Calculated properties

At the r2SCAN level, a neutral Zn vacancy in Mg3ZnS4 (P3m1) (Zn-rich) shows an energy of formation of 4.70 eV.

At the r2SCAN level, AlInCu2S4 (I-4) shows a ΔE for the lowest-energy site swap of two unlike atoms of 0.09 eV.

According to HSE06 with independent particles, Zn2SrAs2 (P-3m1) (wavelength: 589) has an independent-particle optical dielectric constant from the HSE06 band structure of 9.57.

According to r2SCAN, MgLi2GeTe4 (I-4) has a theoretical density of 4.09 g/cm^3, an E_hull (compound itself excluded from the hull) of 8 meV per atom and an energy of cohesion of 2.96 eV atom⁻¹.

According to the study of doping limits (r²SCAN+rVV10, against HSE06's band edges), InCuGeSe4 (I-4) has an n-type doping limit below the CBM of 0.70 eV and an E_pin(p-type) − E_VBM of 0.20 eV.

At the r2SCAN level, the (110) surface of ScCo2Ge (Fm-3m) shows an E_surf of 1.67 J/m^2.

According to r²SCAN+rVV10, a TaBaS3(21-30) slab (P63/mmc) has an E_surf of 0.50 J/m^2.

At the r²SCAN+rVV10 level, NaBS2 (R-3c) shows a net magnetization of 0.00 μB per atom.

At the r2SCAN level, NiZr4P (I422) shows a shear modulus μ of 51 GPa and a Young's modulus E of 135 GPa.

According to r2SCAN, V_O^0 in spinel In2CdO4 has a change in total supercell magnetisation on introducing a vacancy of 0.00 μB.

According to r²SCAN+rVV10, Ti2PbO5 (Pmmn) has a K_0 of 57 GPa.

At the r2SCAN level, a BeO(100) slab (P42/mnm) shows an E_surf of 1.03 J/m^2.

At the r2SCAN level, Cu3Ta7O19 (P63/m) shows an enthalpy of formation of -2.67 eV atom⁻¹.

According to PBEsol, Zr5O2 (C2/c) has a volume of 16.6 Å³/atom.

According to r2SCAN, a Zn4Ru(101) slab (I4/m) has a WF of 4.40 eV.

According to r2SCAN, an Ir3MnDy2(10-13) slab (P63/mmc) has an E_surf of 1.92 J/m^2.